Calculated properties

1. substrate-free ZrO2 film with a thickness of 6 cation layers, cut parallel to the (001) plane of the polar Pca21 crystal, polar axis along c, 1×2 supercell, positive face with 2 added OH⁻ and negative face with 2 added H⁺, 1 substitutional Al on Zr and 1 substitutional F on O per 53 Å² cell, dopants in the outermost cation plane on the negative side: LDA on r²SCAN+rVV10 geometries (remark: not checked against measurements; sensitive to the arrangement of H) E_vac offset change vs. undoped film (P+ face minus P− face) -0.98 eV
2. the reaction SiF3N(CH3)2* → SiF2N(CH3)2* + F* on Si/Ti-terminated Ti5Si3(0001): r²SCAN+rVV10//rev-vdW-DF2 (remark: the same calculation in rev-vdW-DF2 missed its lab check; run without spin, with rev-vdW-DF2's change with spin added; the program warned about an electronic state; the barrier may be too low, as DFT didn't follow the whole path) transition-state energy relative to the adsorbed reactant 0.18 eV, E_a,app (from the gas-phase reactant) -2.10 eV
3. non-crystalline Ga-Zn oxide of metal composition Ga:Zn = 1:5, O atom (bonded to 4 Zn; 3.86 Å from the defect) at an O vacancy (charge 0; the missing O was bonded to 4 Zn; nearest metals Zn at 1.5 Å, Zn at 1.8 Å, Zn at 1.9 Å, Zn at 2.5 Å and Zn at 3.3 Å): LAK on r²SCAN geometries (remark: such values missed their lab check; a learned potential made the glass) C_Q(¹⁷O) 2.08 MHz
4. oxygen vacancy with 2 incorporated fluorine atoms near the interface of monoclinic HfO2(001) on amorphous SiO2, interface 1, 0.7 Å deep in the monoclinic HfO2: HSE (remark: one site in one model; includes a wider rearrangement of the stack; involves a charge at which the stack's own anions bond to each other; this method missed its lab check) (+2/0) charge transition level above the VBM of monoclinic HfO2 1.22 eV
5. amorphous Al2O3 on β-Ga2O3(-201), O vacancy with added H (charge +1; 0.9 Å into the amorphous Al2O3 from the interface; nearest its centre are H at 0.0 Å, Al at 1.7 Å and Al at 1.8 Å) in a stack: PBEsol on HSE06 geometries (remark: atoms' shifts narrowly missed their lab check; one small model of the interface; the glass has partly ordered) initial-state Al 2p BE with the defect minus that without it, for one atom 1.7 Å from the defect center 0.80 eV, initial-state Al 2p BE with the defect minus that without it, for one atom 1.8 Å from the defect center 0.81 eV, defect-induced initial-state O 1s binding-energy shift for one atom 2.6 Å from the defect center (lower-valued of 2 site types at that distance) 0.37 eV, defect-induced initial-state O 1s binding-energy shift for one atom 2.6 Å from the defect center (higher-valued of 2 site types at that distance) 0.59 eV, initial-state Al 2p BE with the defect minus that without it, for one atom 2.6 Å from the defect center 0.44 eV, defect-induced initial-state O 1s binding-energy shift for one atom 2.7 Å from the defect center (lower-valued of 2 site types at that distance) 0.34 eV
6. amorphous In-Ga-Zn oxide (In:Ga:Zn = 2:3:1), Zn atom (bonded to 4 O; 3.46 Å from the defect) at interstitial H (charge +1; as a hydroxyl; nearest metals In at 2.5 Å, In at 2.6 Å, In at 2.8 Å, In at 2.9 Å and Ga at 3.1 Å): HSE06 on r²SCAN geometries (remark: such values missed their lab check; a learned potential made the glass) ⁶⁷Zn quadrupole coupling constant (C_Q) -34.3 MHz
7. rutile GeO2, Cd-on-Ge substitution, spin-polarized, total moment 2 μB at charge state 0 and 1 μB at charge state -1: HSE (remark: such values missed their lab check) photoluminescence linewidth at 0 K for recombination of a conduction-band electron with the defect in charge state 0 0.56 eV
8. reaction Ni(CH2CHCH2)(Cp)* → Ni(CH2CHCH)(Cp)* + H* on Ni-terminated δ-Ni2Si(100) (axes b < a < c) precovered with 22.9 Ni per nm², A = 1.05 nm²: harmonic transition-state theory on RPBE//rev-vdW-DF2 (remark: an adsorbate's ring lies on the surface, and has nearly left its metal; an adsorbed state may be short-lived; the barrier may be too high, as the path starts above the reactants' lowest state; the program warned about an electronic state; may be too fast, as any rise to the separated fragments isn't counted) lg(k_fwd/s⁻¹) at 200 °C 8.2, lg(k_fwd/s⁻¹) at 300 °C 8.9, lg(k_fwd/s⁻¹) at 400 °C 9.5